Calculated properties

melt-quenched amorphous InGaZnO4 (quench rate 3 K/ps), Ga atom (bonded to 4 O; 3.88 Å from the defect) at an O vacancy holding one H (charge +1; as H on metal; the missing O was bonded to 1 In, 1 Ga and 1 Zn; nearest metals In at 1.7 Å, Ga at 2.1 Å, Zn at 2.2 Å, Zn at 2.8 Å and Ga at 3.0 Å) by HSE06 on r²SCAN geometries (remark: such values missed their lab check; a learned potential made the glass) -> nuclear quadrupole coupling constant C_Q of ⁷¹Ga -19.2 MHz
GaN, vacancy–vacancy defect pair (V_Ga–V_N), charge +2, spin 1, about Cs symmetry, nucleus: N with 3 Ga at 1.92 to 1.93 Å, with the most spin, mean of 2 alike by HSE06 hybrid DFT -> ¹⁴N Fermi contact hyperfine constant 18.2 MHz, ¹⁴N dipolar HFCC A_dip (A∥ = A_iso + 2A_dip) 18.8 MHz, quadrupolar coupling constant CQ for nitrogen-14 4.16 MHz, asymmetry parameter η 0.06, local spin population from Voronoi analysis 0.831 electrons, PAW-sphere s spin population of the atom 0.023 electrons
free-standing 2H-WS2 monolayer with H at the S site by rev-vdW-DF2 -> q at EF = E_VBM + Eg/2 0.00 e
the gas-phase reaction Mo(MeCp)(CO)(NO) + Si(NH2)4 → MoH(NHSi(NH2)3)(MeCp)(CO)(NO), second reactant: a molecular model of an amino group; surface modeled: silicon nitride by ωB97M-V//ωB97X-D3(BJ) -> Eckart tunneling correction factor for the highest transition state at 100 °C 1, Eckart tunneling correction factor for the highest transition state at 200 °C 1, Eckart tunneling correction factor for the highest transition state at 300 °C 1, Eckart tunneling correction factor for the highest transition state at 400 °C 1
amorphous mixed oxide of indium, gallium and zinc in the atomic proportions 4:2:3, O atom (neighbours Ga at 1.82 Å (which has 4 O), Zn at 1.99 Å (5 O), In at 2.08 Å (6 O); 3.38 Å from the defect) at an O vacancy (charge 0; the missing O was bonded to 1 In and 2 Ga; nearest metals Ga at 1.5 Å, In at 1.7 Å, Ga at 2.9 Å, In at 3.0 Å and Zn at 3.2 Å), smeared by 1 eV, energy axis anchored to the peak position measured for ZnO by r²SCAN with half a core hole (remark: not checked against measurements; a learned potential made the glass) -> O K-edge σ_abs at peak 1 of 3 0.91 Mb, O K-edge XAS intensity at the top of peak 2 of 3 (as a cross section) 0.90 Mb, photoabsorption cross-section σ at the 3rd of 3 O K-edge peaks 0.92 Mb
elementary step cyclo[C(CH2)CCCCHCH]* → cyclo[C(CH)CCCCHCH]* + H* on the Ru(10-15) surface by rev-vdW-DF2 (remark: this method missed its lab check) -> activation barrier relative to the adsorbed reactant 0.64 eV
AlN, N on the Al site (N_Al), net spin moment: 1 μB for charge -1, 2 μB for charge -2 by r2SCAN meta-GGA (remark: such values missed their lab check) -> ΔE_rel at q = -1, initial geometry q = -2 1.13 eV
IrO2/AlN/IrO2 stack in short circuit ((0001)-oriented wurtzite film, O-terminated (101) electrodes), film thickness 8 cation planes, misfit strain taken up by rutile IrO2, no domain walls by PBEsol on r²SCAN+rVV10 geometries (remark: the same calculation in HSE06 missed its lab check; an electrode reconstructed; an interface reacted) -> electron Schottky barrier height with polarization pointing away from the interface 2.84 eV, n-type Schottky barrier with polarisation pointing towards the interface 2.51 eV, Φp (P pointing away from the interface) 1.37 eV, hole injection barrier at the electrode to which the polarization points 1.69 eV
beta-Si3N4, Si-site C (C_Si), neutral defects, 1 × 10²⁰ cm⁻³, directionally averaged by r²SCAN + T-matrix and Boltzmann transport (remark: this method missed its lab check; this method makes the pure crystal's conductivity far too high) -> phonon heat conductivity at a temperature of 200 K 264 W/(m K), phonon heat conductivity at a temperature of 400 K 113 W/(m K), phonon heat conductivity at a temperature of 600 K 71.2 W/(m K)
beryllium- and oxygen-doped cubic rocksalt GaN (4.17% of cation sites and 4.17% of anion sites, respectively), fully relaxed, single Ga46Be2N46O2 SQS by HSE06 on r²SCAN+rVV10 geometries (remark: not checked against measurements) -> VBM position with the wurtzite VBM as zero, anion-aligned 0.18 eV, E_CBM − E_CBM(wurtzite), aligned at the anions -1.05 eV
rutile GeO2 in P42/mnm, N on O's site next to interstitial H, charge +1, spin 1/2, about Cs symmetry, nucleus: O with 3 Ge at 1.88 to 1.91 Å, 2.68 Å from the atom with the most spin, mean of 2 alike by r²SCAN on HSE06 geometries -> nuclear quadrupole coupling constant of ¹⁷O 7.50 MHz, local spin population from Voronoi analysis 0.013 electrons
bixbyite In2O3, oxygen monovacancy (V_O), net charge +2 per defect, number density 1 x 10^20/cm^3, scattering by free charge carriers excluded by HSE06 (partly with r²SCAN force constants) + T-matrix and Boltzmann transport (remark: the same calculation in r2SCAN missed its lab check on dopants that give free carriers; the defect's scattering is probably a little low; the change in the bonds probably reaches beyond the atoms calculated; a lower structure may have been missed; this charge state may not be the stable one) -> drop in κ_lat at T = 300 K 13 %, additional thermal resistivity at 300 K 11 m K/kW
cubic diamond (C), substitutional Cu (Cu_C), charge +1, spin 1, about C3v symmetry, nucleus: Cu with 7 C at 1.79 to 2.48 Å, part of the defect and with the most spin by DD-PBE0 on HSE06 geometries -> local spin population from Voronoi analysis 0.401 electrons
bare Mo(110) surface, Mo(CO)6 adsorbed on a full inhibitor layer of pyridine (bound by pyridine → C5H4N* + ½ H2; 4.6 per nm²), less one molecule per cell,, 1.54 nm² surface unit cell by transition-state theory on r²SCAN+rVV10 (remark: not checked against measurements; it binds more strongly between the inhibitors; with estimated vibrations) -> kB T² d ln k_des/dT for molecular desorption at 250 °C 0.40 eV, log10 of the pre-exponential factor for molecular desorption in s⁻¹ at 250 °C 16.4, log10 k_des (k_des in s⁻¹) for desorption of the intact molecule at 150 °C 11.6, log10 k_des (k_des in s⁻¹) for desorption of the intact molecule at 250 °C 12.6
cleavage of hydrogen from surface-bound SiHBr3, with SiBr3 and H both staying adsorbed, on TaSi2(10-12) terminated by silicon by r²SCAN+rVV10//rev-vdW-DF2 (remark: not checked against measurements) -> reaction energy for separately adsorbed reactants and products -1.00 eV
gas-phase negative-ion formation process BiO + e⁻ → O + Bi⁻ by PBE0-D3(BJ)//ωB97X-D3(BJ) (remark: not checked against measurements) -> thermochemical reaction threshold ΔE(0 K) 2.35 eV
RuTi in Pm-3m, molybdenum impurity atoms dissolved, rich limits from the elemental reference phases or the onset of spontaneous vacancy formation, neglecting secondary compound phases by optB86b-vdW on r²SCAN geometries (remark: the same calculation in r2SCAN missed its lab check) -> activation energy for Ti-vacancy-mediated diffusion at equilibrium under Ru-rich conditions, referenced to the most stable site 4.84 eV, Q (V_Ti mechanism, equilibrium, Ti-rich, from the most stable site) 9.04 eV
α-cristobalite SiO2(101) with 4.9 single silanols per nm², etch step (*O)3HfF + HCl(g) → (*O)2HfClF···*OH (HCl adding across the Hf-O back bond; Hf in place of the reacting Si atom), 1.63 nm² cell by r²SCAN+rVV10 -> E_HOMO (slab, before reaction, vs. vacuum) -8.24 eV, E_LUMO (slab, before reaction, vs. vacuum) -1.61 eV, Δμ⊥ per cell (initial surface → TS, outward positive) -0.05 e Å
gas-phase reaction NbO(NMe2)3 → NbO(NMe2)2 + NMe2 by a collision-limit estimate on ωB97M-V//PBE0-D3(BJ) (remark: not checked against measurements) -> log₁₀ of the upper-bound high-pressure-limit rate coefficient in s⁻¹ at 200 °C -18.1, log₁₀ of the upper-bound high-pressure-limit rate coefficient in s⁻¹ at 300 °C -11.5, log₁₀ of the upper-bound high-pressure-limit rate coefficient in s⁻¹ at 400 °C -6.8
phosphorus-doped oxide (PSG) with 1 P per 8 Si (Si32P4O74 cell), one CH4 molecule, at one supercell's bottleneck, with a closest H–O contact of 2.44 Å and its centre 2.82 Å from the nearest atom of the empty host by PBE0-D3(BJ) on r²SCAN+rVV10 geometries (remark: not checked against measurements; the glass is a bond-switching model; bonds of the glass change; the gas only turns or shifts at the saddle; counted from a lower form of the glass; one of the path's saddles is unconfirmed, so the barrier may be too low) -> permeation barrier (highest point on the lowest-barrier path through the glass, relative to the free gas) 1.31 eV, diffusion activation energy ED (maximum along the most favourable pathway through the glass, measured from the most stable site) 1.59 eV
aniline adsorbed on chlorinated rutile TiO2(110), with 2.6 terminal Cl and 2.6 bridging Cl per nm², coverage 0.87 per nm², intact by r²SCAN+rVV10 -> net atoms-in-molecules (Bader) charge on the adsorbate 0.14 e, adsorbate-induced shift of the vacuum level -0.57 eV
amorphous In-Zn-O with In:Zn = 1:5, In atom (neighbours O at 2.08, 2.12, 2.15, 2.17, 2.33 and 2.46 Å; nearest metal Zn at 2.97 Å; 5.21 Å from the defect) at an O vacancy (charge +1; the missing O was bonded to 4 Zn; nearest metals Zn at 1.8 Å, Zn at 1.9 Å, Zn at 2.0 Å, Zn at 2.5 Å and Zn at 3.2 Å) by HSE06 on r²SCAN geometries (remark: not checked against measurements; a learned potential made the glass; this method's Ga and In couplings were 30 to 70% too small in two measured radicals; the isotropic part lacks core polarization; this form is never the stable one in HSE06) -> isotropic part of the ¹¹⁵In hyperfine tensor 19.4 MHz, smallest-magnitude eigenvalue of the In-115 hyperfine matrix 17.1 MHz, intermediate-magnitude principal value of the ¹¹⁵In hyperfine tensor 17.3 MHz, largest-magnitude eigenvalue of the In-115 hyperfine matrix 23.7 MHz
the gas-phase dissociation GeHI → GeH + I by B2GP-PLYP-D3(BJ)//ωB97X-D3(BJ) (remark: not checked against measurements) -> energy required to break the bond at T = 0 K 2.83 eV
an extra Sb atom in amorphous Si3N4, charge -1, Fermi level at mid-gap, mean over cells' lowest sites by r2SCAN meta-GGA (remark: not checked against measurements; a learned potential made the glass; the guest binds to a flaw of the glass in some cells) -> solution energy referenced to bulk Sb 3.68 eV, solution energy referenced to the isolated Sb atom 1.14 eV
gaseous GaMe2(NHtBu) by PBE0-D3(BJ) -> dipole moment of the molecule, μ 0.24 D, E(HOMO) -6.42 eV, calculated energy difference between the LUMO and the HOMO 6.04 eV, zero point energy 551.2 kJ/mol, S° at T = 298 K 462 J/(mol K), harmonic vibrational frequency of the most intense IR band 1273 cm⁻¹
the gas-phase reaction Cu(dmap)2 → Cu(dmap) + dmap, dmap: 1-dimethylamino-2-propoxo by a collision-limit estimate on PBE0-D3(BJ) (remark: not checked against measurements) -> log₁₀ of the upper-bound high-pressure-limit rate coefficient in s⁻¹ at 200 °C -17.0, log₁₀ of the upper-bound high-pressure-limit rate coefficient in s⁻¹ at 300 °C -10.2, log₁₀ of the upper-bound high-pressure-limit rate coefficient in s⁻¹ at 400 °C -5.5
Ge in Fd-3m, uniaxial tension along [100] superimposed on a constant hydrostatic tensile stress of 2 GPa, other stress components relaxed, stress and strain relative to the hydrostatic state by r2SCAN meta-GGA -> transverse strain perpendicular to the loading direction and to [010] at 1% tensile strain -0.2 %, transverse strain perpendicular to the loading direction and to [010] at 2.5% tensile strain -0.5 %, transverse strain perpendicular to the loading direction and to [010] at 5% tensile strain -1.0 %, transverse strain perpendicular to the loading direction and to [010] at 7.5% tensile strain -1.4 %, transverse strain perpendicular to the loading direction and to [010] at 10% tensile strain -1.6 %, transverse strain perpendicular to the loading direction and to [010] at 12.5% tensile strain -1.9 %
the gas-phase reaction CoCp(CO)2 + Si(NH2)4 → Co(NH2)(CO)2 + Si(NH2)3(cyclo[CHCHCHCHCH]), second reactant: a molecular model of an amino group; surface modeled: silicon nitride by ωB97X-D3(BJ) (remark: another of the model's groups binds in the highest saddle, which may lie too low) -> entropy of activation at 298 K with respect to the free reactants (singlet channel, 1 bar standard state) -195.5 J/(mol K), ΔE_ZPE (singlet TS minus separated reactants) 7.6 kJ/mol
the gas-phase dissociative ionization e⁻ + Mo(NtBu)2(NH2) → Mo(NtBu)2 + NH2⁺ + 2 e⁻ by B2GP-PLYP-D3(BJ)//ωB97X-D3(BJ) (remark: not checked against measurements; a ground state's spin is unsure) -> thermochemical reaction threshold ΔE(0 K) 15.23 eV
amorphous mixed oxide of indium, gallium and zinc in the atomic proportions 2:1:2, Zn atom (bonded to 4 O; 3.07 Å from the defect) at an O vacancy holding two H (charge 0; as two H on metals; the missing O was bonded to 2 In and 2 Zn; nearest metals In at 2.2 Å, In at 2.2 Å, Zn at 2.6 Å, Zn at 3.1 Å and In at 3.7 Å) by HSE06 on r²SCAN geometries (remark: such values missed their lab check; a learned potential made the glass) -> C_Q (e²qQ/h) of ⁶⁷Zn 25.7 MHz
hydroxylated m-HfO2(-111) (per nm²: 2.3 terminal OH, 2.3 μ-OH, 2.3 H2O), band of the torsion of OH bonded to Hf (3 modes per cell), 1.3 nm² supercell by rev-vdW-DF2 (remark: not checked against measurements) -> infrared intensity per cell for polarization perpendicular to the surface 0.3 km/mol
CoSi2(111) (bare, Si-Co-Si termination), C atom (bonded to 4 Si of the surface) of reacted CF (split into C (on Si) and F (on Si)), θ = 0.91 nm⁻² by PBEsol ΔSCF on r²SCAN+rVV10 geometries (remark: its lab check passed, but had no case like this; other products may be lower) -> C 1s XPS peak position on a Fermi-referenced binding-energy scale calibrated with one measured line 282.93 eV